[r2SCAN meta-GGA] amorphous form of InGaZnO4, Zn atom (neighbours O at 1.92, 1.94, 1.96 and 2.15 Å; nearest metal In at 2.88 Å; 3.4 Å from the defect) at an O vacancy (charge +2; the missing O was bonded to 2 Ga and 1 Zn; nearest metals Zn at 1.8 Å, Ga at 2.2 Å, Ga at 2.3 Å, Zn at 2.9 Å and Zn at 3.4 Å) (remark: not checked against measurements; a learned potential made the glass; without the cell's charged background, about 0.2 eV higher per unit of positive charge; with the core hole its sign may differ): initial-state Zn 1s binding energy relative to the average for zinc in the defect-free film = -0.03 eV, defect-induced initial-state shift in the Zn 1s binding energy of the same atom = -0.83 eV